Computed values

Compound	Space group	Functional	Result
Mg2GaPN4	Pc	r²SCAN	ΔEf -1.0 eV atom⁻¹
Rb2GeTeO6	#74	r²SCAN	G 77 GPa; Young's modulus 192 GPa
BiPd	#194	r2SCAN+rVV10	magnetization M 0.0 μB per atom
Fe6AlGe	P4/mmm	r²SCAN	volume 12 Å³ per atom